When La6Ag2CN (P21/c) is calculated with r²SCAN, the nearest neighbours (La–N) is 2.58 Å, the nearest neighbours (La–C) is 2.60 Å and the nearest neighbours (La–Ag) is 3.09 Å. We ran r2SCAN+rVV10 on arsenolite (As4O6) (Fd-3m) and found that its nearest neighbours (As–O) is 1.80 Å. We ran r2SCAN+rVV10 on RbCuUSe3 (No. 63) and found that its nearest neighbours (Cu–Se) is 2.42 Å, its nearest neighbours (U–Se) is 2.82 Å and its nearest neighbours (Rb–Se) is 3.41 Å. When Nb3Cr8Si8 (Pnma) is calculated with r²SCAN, the nearest neighbours (Cr–Cr) is 2.36 Å, the nearest neighbours (Cr–Si) is 2.38 Å and the nearest neighbours (Nb–Si) is 2.55 Å. We ran r²SCAN on YCrOSe2 (No. 12) and found that its nearest neighbours (Cr–O) is 2.01 Å, its nearest neighbours (Y–O) is 2.27 Å and its nearest neighbours (Cr–Se) is 2.51 Å. When MgCr2Pt9 (No. 123) is calculated with r²SCAN, the nearest neighbours (Cr–Pt) is 2.75 Å, the nearest neighbours (Pt–Pt) is 2.75 Å and the nearest neighbours (Mg–Pt) is 2.76 Å. We ran r²SCAN on Co4NiRh (No. 2) and found that its nearest neighbours (Co–Co) is 2.43 Å, its nearest neighbours (Co–Ni) is 2.50 Å and its nearest neighbours (Co–Rh) is 2.51 Å. When V2Mn12P7 (No. 174) is calculated with r²SCAN, the nearest neighbours (Mn–P) is 2.23 Å and the nearest neighbours (V–P) is 2.69 Å. We ran r2SCAN+rVV10 on BaZnBiAs (I4/mmm) and found that its nearest neighbours (Zn–As) is 2.61 Å, its nearest neighbours (Bi–Bi) is 3.12 Å and its nearest neighbours (Ba–As) is 3.45 Å. When K2InGaO4 (No. 82) is calculated with r²SCAN, the nearest neighbours (Ga–O) is 1.85 Å, the nearest neighbours (In–O) is 2.05 Å and the nearest neighbours (K–O) is 2.65 Å. We ran r²SCAN on Ba6Cu11F34 (No. 2) and found that its nearest neighbours (Cu–F) is 1.86 Å and its nearest neighbours (Ba–F) is 2.64 Å. When Ca3Cu3(AsO4)4 (No. 5) is calculated with r2SCAN+U, the nearest neighbours (As–O) is 1.65 Å, the nearest neighbours (Cu–O) is 1.90 Å and the nearest neighbours (Ca–O) is 2.26 Å. When Sr5O(PO4)3 (No. 176) is calculated with r²SCAN, the nearest neighbours (P–O) is 1.54 Å and the nearest neighbours (Sr–O) is 2.48 Å. We ran r²SCAN on Co3Si (No. 225) and found that its nearest neighbours (Co–Co) is 2.40 Å and its nearest neighbours (Co–Si) is 2.40 Å. When C7H9FN2O2 (No. 2) is calculated with r2SCAN+rVV10, the nearest neighbours (H–N) is 1.05 Å, the nearest neighbours (C–H) is 1.08 Å, the nearest neighbours (C–O) is 1.24 Å, the nearest neighbours (C–N) is 1.30 Å, the nearest neighbours (C–F) is 1.35 Å and the nearest neighbours (C–C) is 1.37 Å. We ran r²SCAN on Rb2SrAs2O7 (No. 15) and found that its nearest neighbours (As–O) is 1.66 Å, its nearest neighbours (Sr–O) is 2.48 Å and its nearest neighbours (Rb–O) is 2.88 Å. When MgGa2SnO6 (No. 146) is calculated with r²SCAN, the nearest neighbours (Ga–O) is 1.91 Å, the nearest neighbours (Sn–O) is 2.03 Å and the nearest neighbours (Mg–O) is 2.04 Å. We ran r²SCAN on Zr2Ni2Ge (No. 15) and found that its nearest neighbours (Ni–Ge) is 2.38 Å and its nearest neighbours (Zr–Ni) is 2.74 Å. When Mg5Zn2Sn (No. 140) is calculated with r²SCAN, the nearest neighbours (Zn–Zn) is 2.49 Å, the nearest neighbours (Mg–Zn) is 2.78 Å and the nearest neighbours (Mg–Sn) is 3.00 Å. When Mg2PtAg (No. 123) is calculated with r²SCAN, the nearest neighbours (Mg–Pt) is 2.72 Å and the nearest neighbours (Mg–Ag) is 2.89 Å. We ran r²SCAN on CoPd2 (No. 62) and found that its nearest neighbours (Co–Pd) is 2.60 Å. When Ag2PtO4 (No. 12) is calculated with r²SCAN, the nearest neighbours (Pt–O) is 1.91 Å and the nearest neighbours (Ag–O) is 2.17 Å. When CaAsI (No. 11) is calculated with r2SCAN+rVV10, the nearest neighbours (As–As) is 2.57 Å, the nearest neighbours (Ca–As) is 3.00 Å and the nearest neighbours (Ca–I) is 3.20 Å. When YNiCuAl (R3m) is calculated with r²SCAN, the nearest neighbours (Ni–Al) is 2.44 Å, the nearest neighbours (Cu–Al) is 2.49 Å and the nearest neighbours (Y–Ni) is 2.73 Å. We ran r2SCAN+rVV10 on Rb6OI2Cl2 (No. 12) and found that its nearest neighbours (Rb–O) is 2.74 Å, its nearest neighbours (Rb–Cl) is 3.24 Å and its nearest neighbours (Rb–I) is 3.62 Å. When K2AmCl6 (No. 14) is calculated with r2SCAN+rVV10, the nearest neighbours (Am–Cl) is 2.57 Å and the nearest neighbours (K–Cl) is 3.16 Å. When KYP2O6 (No. 15) is calculated with r²SCAN, the nearest neighbours (P–O) is 1.52 Å, the nearest neighbours (Y–O) is 2.22 Å and the nearest neighbours (K–O) is 2.58 Å. We ran r²SCAN on Sc6Co5Rh (No. 65) and found that its nearest neighbours (Sc–Co) is 2.71 Å and its nearest neighbours (Sc–Rh) is 2.74 Å. When Ta4Rh5Sb5 (I-4) is calculated with r²SCAN, the nearest neighbours (Ta–Rh) is 2.57 Å and the nearest neighbours (Rh–Sb) is 2.60 Å. When Y8As3PTe4 (No. 166) is calculated with r2SCAN+rVV10, the nearest neighbours (Y–P) is 2.81 Å, the nearest neighbours (Y–As) is 2.85 Å and the nearest neighbours (Y–Te) is 3.11 Å. When Ba2LaIn2Bi4 (No. 12) is calculated with r2SCAN+rVV10, the nearest neighbours (In–Bi) is 2.94 Å, the nearest neighbours (La–Bi) is 3.33 Å and the nearest neighbours (Ba–Bi) is 3.68 Å. When C10H10Cl2N2O8 (P21/c) is calculated with r2SCAN+rVV10, the nearest neighbours (H–N) is 1.02 Å, the nearest neighbours (C–H) is 1.08 Å, the nearest neighbours (C–C) is 1.38 Å and the nearest neighbours (O–Cl) is 1.45 Å.